crystal & case & method & remark & result \\
\hline
freestanding (110)-oriented Hf0.5Zr0.5O2 thin film 8 cation layers thick, cut from the ferroelectric orthorhombic Pca2_1 phase & pristine surfaces, applied biaxial strain +1.5%, c-axis polarization, Hf and Zr occupying alternate cation planes & r2SCAN+rVV10 & not checked against measurements & mean cation Bader charge in cation layer 1 (counted from the surface, mean of both faces) 2.59 e; mean cation Bader charge in cation layer 2 (counted from the surface, mean of both faces) 2.66 e; mean cation Bader charge in cation layer 3 (counted from the surface, mean of both faces) 2.67 e; mean cation Bader charge in cation layer 4 (counted from the surface, mean of both faces) 2.67 e \\
freestanding (001)-oriented HfO2 thin film 6 cation layers thick, cut from the ferroelectric orthorhombic Pca2_1 phase & P along c, adsorption of 1 NH2⁻ on the P+ surface and 1 H⁺ on the P− surface per 26 Å² & r2SCAN+rVV10 & not checked against measurements & mean cation Bader charge in cation layer 1 (counted from the polarization's positive face) 2.60 e; mean cation Bader charge in cation layer 2 (counted from the polarization's positive face) 2.66 e; mean cation Bader charge in cation layer 3 (counted from the polarization's positive face) 2.66 e; mean cation Bader charge in cation layer 4 (counted from the polarization's positive face) 2.66 e; mean cation Bader charge in cation layer 5 (counted from the polarization's positive face) 2.66 e; mean cation Bader charge in cation layer 6 (counted from the polarization's positive face) 2.62 e \\